Calculated properties

HSE06 gives an orthorhombic Ni3V2(001) slab [Cmcm] (t_film = 6.1 Å) (remark: doubtful: it includes the strain energy of another functional's geometry) a surface energy of 2.18 J m-2.

MS-B86bl predicts that YPt3P [Pm] has a mean density of states in a window of roughly ±0.4 eV centred on E_F of 0.456 states/eV per atom.